Q: What does r2SCAN give for PdPtAuCu2 (Cm)?
A: The density of states N(E) averaged over approximately EF ± 0.4 eV is 0.505 states/eV per atom, the largest normal-mode wavenumber at the simulation cell's Brillouin-zone center is 204.3 cm-1 and the alloy formation enthalpy from the C2/m parent compounds Pd₂AuCu₂ and Pt₂AuCu₂ is -2.447 meV atom⁻¹.